Calculated properties

| Compound | Symmetry | Functional | Volume [Å³/atom] |
|---|---|---|---|
| Li3TiCl6 | P2/m | r2SCAN | 20 |